DFT results

Formula, Space group, Case, Method, Remark, Result
tungsten semicarbide, P-31m, cadmium substitutional on tungsten, RPBE on r2SCAN geometries, not checked against measurements, dissolution energy of Cd with elemental bulk Cd and W as reference states 2.71 eV
zirconium mononitride, Fm-3m, "chromium substitutional on zirconium, chemical potentials bounded by the elemental phases or spontaneous vacancy formation, competing compounds not considered", r²SCAN, not checked against measurements, "solution energy of Cr under Zr-rich conditions, relative to bulk Cr 2.60 eV; solution energy of Cr under N-rich conditions, relative to bulk Cr 0.38 eV"
single interstitial Sn atom in a-Ta3N5, -, "+2 charge state, Fermi level at the middle of the gap, averaged over supercells using the most stable site in each", r2SCAN+rVV10 on r2SCAN geometries, not checked against measurements; a learned potential made the glass, solution energy with bulk tin as the reference state -1.03 eV; E_sol vs. isolated Sn atom -4.42 eV
ScAl, Pm-3m, Ag on Sc's site, optB86b-vdW on r2SCAN geometries, not checked against measurements, dissolution energy of Ag with elemental bulk Ag and Sc as reference states 0.87 eV
trinickel silicide, Pm-3m, "niobium substitutional on silicon, chemical potentials bounded by the elemental phases or spontaneous vacancy formation, competing compounds not considered", r²SCAN, not checked against measurements, "solution energy of Nb under Ni-rich conditions, relative to bulk Nb -0.66 eV; solution energy of Nb under Si-rich conditions, relative to bulk Nb 1.08 eV"
iridium monosilicide, Pnma, "V_Ir–F complex, F adjacent to 1 Si and 1 Ir, including the cost of creating the Ir vacancy, relative to gas-phase F2 and pure iridium", r²SCAN, not checked against measurements, solution energy without ZPE correction -0.07 eV; dissolution energy including zero-point vibrational energy -0.04 eV
niobium disilicide, P6_222, "antimony substitutional on silicon, chemical potentials bounded by the elemental phases or spontaneous vacancy formation, competing compounds not considered", optB86b-vdW on r2SCAN geometries, not checked against measurements, "solution energy of Sb under Nb-rich conditions, relative to bulk Sb 0.65 eV; solution energy of Sb under Si-rich conditions, relative to bulk Sb 1.45 eV"
ruthenium oxide, P4_2/mnm, "V_Ru–S complex, S coordinated by 3 O, vacancy formation energy included, S from H2S releasing H2, removed Ru referenced to elemental Ru", RPBE on rescaled r2SCAN geometries, "not checked against measurements; run without spin, though r2SCAN would give the crystal moments", solution energy without ZPE correction 2.64 eV; ZPE-corrected solution energy (ZPE from r2SCAN) 2.60 eV
dimolybdenum carbide, Pbcn, germanium substitutional on molybdenum, r²SCAN, not checked against measurements, dissolution energy of Ge with elemental bulk Ge and Mo as reference states 2.97 eV
niobium trialuminide, I4/mmm, "sulfur in an interstitial position, most favorable position, S surrounded by 3 Al and 2 Nb atoms, with respect to S in gaseous S2", PBEsol on rescaled r2SCAN geometries, not checked against measurements, solution energy without ZPE correction 2.64 eV; ZPE-corrected solution energy (ZPE from r2SCAN) 2.70 eV
single interstitial Ge atom in a-Mo2C, -, "inserted into the largest voids, then relaxed, average over sites", r²SCAN, not checked against measurements; a learned potential made the glass, solution energy with bulk germanium as the reference state 1.18 eV